β-Si3N4(0001) with 6.0 F and 6.0 NH per nm², surface F atom (bonded to Si, and to Al of the adsorbate; level with the adsorbate-free surface's top heavy atom) beside intact adsorbed AlMe2(OiPr), θ = 0.67 nm⁻² by r2SCAN ΔSCF on r2SCAN+rVV10 geometries (remark: its lab check passed, but had no case like this; at best metastable, as a reacted form is lower) → core-level F 1s binding energy (from the vacuum level of the adsorbate-free surface, calibrated to one measured line) 692.89 eV
Si(100)-(2×1) with the dangling bond of every dimer atom saturated by one F, F atom (in CF2; bonded to C; one of 2 alike) of reacted CF2 (inserted into a surface Si-Si bond), θ = 0.85 nm⁻² by r2SCAN ΔSCF on r2SCAN+rVV10 geometries (remark: other products may be lower) → core-level F 1s binding energy (from the vacuum level of the adsorbate-free surface, calibrated to one measured line) 692.12 eV
α-cristobalite SiO2(101) with 4.9 single silanols per nm², F atom (in a molecule with no bond to the surface; bonded to I; F-I 1.83 Å) of intact adsorbed IF5, coverage 0.61 per nm² by PBEsol ΔSCF on r2SCAN+rVV10 geometries (remark: its lab check passed, but had no case like this; less sure, as electrons probably drifted into a level that the hole pulls down) → core-level F 1s binding energy (from the vacuum level of the adsorbate-free surface, calibrated to one measured line) 692.53 eV
clean TiN(100) slab, F atom (bonded to Ta) of intact adsorbed TaF5, θ = 0.86 nm⁻² by RPBE ΔSCF on r2SCAN+rVV10 geometries (remark: its lab check passed, but had no case like this) → core-level F 1s binding energy (from the Fermi level, calibrated to one measured line) 684.87 eV
bare hexagonal La2O3(0001), F atom (bonded to 3 La of the surface; F-surface La 2.46 to 2.59 Å) of reacted XeF2 (split into Xe (on La) and 2 × F (on La)), coverage 0.83 per nm² by PBEsol ΔSCF on r2SCAN+rVV10 geometries (remark: its lab check passed, but had no case like this; other products may be lower; a little less sure, as it converged slowly) → core-level F 1s binding energy (from the vacuum level of the adsorbate-free surface, calibrated to one measured line) 689.06 eV
a-SiO2 on a-InGaZnO4 (model 2), added F atom (bonded to 1 Si at 1.58 Å; 1.5 Å into the amorphous SiO2 from the interface) at an O vacancy with added 2 F (charge 0; at the interface) in a stack by HSE06 ΔSCF (remark: atoms' shifts narrowly missed their lab check; one small model of the interface) → core-level F 1s binding energy (from the valence band maximum of amorphous InGaZnO4, calibrated to one measured line) 683.91 eV
bare Co(0001) slab, F atom (bonded to N; one of 3 alike) of intact adsorbed NF3, θ = 1.19 nm⁻² by r2SCAN ΔSCF on r2SCAN+rVV10 geometries (remark: its lab check passed, but had no case like this; at best metastable, as a reacted form is lower) → core-level F 1s binding energy (from the Fermi level, calibrated to one measured line) 685.70 eV
AlN(0001), with three F for every four top Al atoms, surface F atom (bonded to Al, and to Al of the adsorbate; 0.1 Å below the adsorbate-free surface's top heavy atom) beside intact adsorbed AlMe3, coverage 1.00 per nm² by r2SCAN ΔSCF on r2SCAN+rVV10 geometries (remark: its lab check passed, but had no case like this; the slab has an unscreened polarization field; the slab's own field lowers the top's lines by roughly 0.55 eV against the substrate's; a bond of the surface opens) → core-level F 1s binding energy (from the vacuum level of the adsorbate-free surface, calibrated to one measured line) 693.34 eV